Computed values

Li3GdAg4 (Im-3m) / PET-OMat-S (machine-learned potential) / shear modulus (Hill average) 15.28 GPa / Young's modulus (Hill average) 40.85 GPa / highest zone-centre vibration of the computed cell 298.6 cm⁻¹ / Poisson's ratio (Hill average) 0.336
SnPb3S4 (Pm-3m) / SevenNet-0 (machine-learned potential) / shear modulus (Hill average) 22.21 GPa / Young's modulus (Hill average) 58.04 GPa / Poisson's ratio (Hill average) 0.306 / longitudinal speed of sound in a polycrystal 3.422 km/s / transverse speed of sound in a polycrystal 1.808 km/s / elastic Debye temperature 201.7 K
K2HCl (R-3m) / PET-OMAD-S (machine-learned potential) / shear modulus (Hill average) 9.69 GPa / Young's modulus (Hill average) 24.05 GPa / elastic constant C11 26.42 GPa / elastic constant C12 8.80 GPa / elastic constant C13 10.32 GPa / elastic constant C33 27.54 GPa
Ti2TaNbMo2Si12 (C2) / PET-OMAD-S (machine-learned potential) / shear modulus (Hill average) 120.1 GPa / Young's modulus (Hill average) 290.5 GPa / highest zone-centre vibration of the computed cell 400.7 cm⁻¹ / energy of mixing from TiNbMoSi6 and TiTaMoSi6 in the P2 structure -0.064 meV/atom
ilmenite sodium niobate / r²SCAN+D3(BJ) / shear modulus (Hill average) 45.40 GPa / Young's modulus (Hill average) 116.9 GPa / elastic constant C11 221.0 GPa / elastic constant C12 108.8 GPa / elastic constant C13 36.53 GPa / elastic constant C33 106.8 GPa
MgCdZnO3 (P-3m1) / GGA-PBE / shear modulus (Hill average) 58.74 GPa / Young's modulus (Hill average) 155.3 GPa / elastic constant C11 224.4 GPa / elastic constant C12 108.0 GPa
YSc2AlN4 (P1) / MACE-MPA-0 (machine-learned potential) / shear modulus (Hill average) 112.3 GPa / Young's modulus (Hill average) 268.6 GPa / highest zone-centre vibration of the computed cell 648.0 cm⁻¹ / energy of mixing from YSc3N4 and YAl3N4 in the C2/m structure 58.79 meV/atom / Poisson's ratio (Hill average) 0.196 / longitudinal speed of sound in a polycrystal 8.096 km/s
NiAgAl2 (R-3m) / EAM (force field) (remark: doubtful: it relaxed to a cell whose proportions differ from the given one's by over 8%) / shear modulus (Hill average) 34.16 GPa / Young's modulus (Hill average) 92.37 GPa / elastic constant C11 174.5 GPa / elastic constant C12 88.33 GPa / elastic constant C13 70.47 GPa / elastic constant C33 140.0 GPa
Zr2Ti2VN5 (Imm2) / PET-OMat-S (machine-learned potential) / shear modulus (Hill average) 113.5 GPa / Young's modulus (Hill average) 294.3 GPa / Poisson's ratio (Hill average) 0.297 / longitudinal speed of sound in a polycrystal 7.919 km/s / transverse speed of sound in a polycrystal 4.259 km/s / elastic Debye temperature 644.6 K
In2AlGaP2As2 (Fmm2) / PET-OMAD-S+D3(BJ) (machine-learned potential) / shear modulus (Hill average) 31.54 GPa / Young's modulus (Hill average) 82.35 GPa / energy of mixing from InGaPAs and InAlPAs in the Pmm2 structure 1.055 meV/atom / Poisson's ratio (Hill average) 0.305 / Vickers hardness (empirical estimate) 4.763 GPa / longitudinal speed of sound in a polycrystal 4.848 km/s
La10Sn6ICl (P-31m) / MACE-MPA-0 (machine-learned potential) / shear modulus (Hill average) 26.00 GPa / Young's modulus (Hill average) 65.29 GPa / highest zone-centre vibration of the computed cell 182.2 cm⁻¹ / energy of mixing from La5Sn3I and La5Sn3Cl in the P63/mcm structure 0.549 meV/atom / Poisson's ratio (Hill average) 0.256 / longitudinal speed of sound in a polycrystal 3.488 km/s
LiCuCl2 (P3m1) / GGA-PBE / shear modulus (Hill average) 9.81 GPa / Young's modulus (Hill average) 26.85 GPa / elastic constant C11 49.72 GPa / elastic constant C12 30.41 GPa / elastic constant C13 23.40 GPa
Cd5S2SeTe2 (R3m) / Stillinger-Weber (force field) / shear modulus (Hill average) 26.68 GPa / Young's modulus (Hill average) 67.83 GPa / elastic constant C11 83.80 GPa / elastic constant C12 30.72 GPa / elastic constant C13 30.11 GPa / elastic constant C33 95.94 GPa
Cd2Zn8Te5SSe4 (Pm) / PET-OMat-S (machine-learned potential) / shear modulus (Hill average) 20.03 GPa / Young's modulus (Hill average) 52.46 GPa / highest zone-centre vibration of the computed cell 278.8 cm⁻¹ / energy of mixing from CdZn4S3Se2 and CdZn4Te3Se2 in the Cm structure -1.897 meV/atom / Poisson's ratio (Hill average) 0.310 / longitudinal speed of sound in a polycrystal 3.720 km/s
Na2TaAsO6 (R-3) / MACE-MPA-0 (machine-learned potential) / shear modulus (Hill average) 54.62 GPa / Young's modulus (Hill average) 146.1 GPa / elastic constant C11 287.8 GPa / elastic constant C12 91.12 GPa / elastic constant C13 78.09 GPa / elastic constant C33 277.8 GPa
HfVB4 (Immm) / PET-OMAD-S (machine-learned potential) / shear modulus (Hill average) 221.8 GPa / Young's modulus (Hill average) 507.7 GPa / highest zone-centre vibration of the computed cell 863.1 cm⁻¹ / energy of mixing from HfB2 and VB2 in the P6/mmm structure 62.71 meV/atom / Poisson's ratio (Hill average) 0.145 / longitudinal speed of sound in a polycrystal 7.882 km/s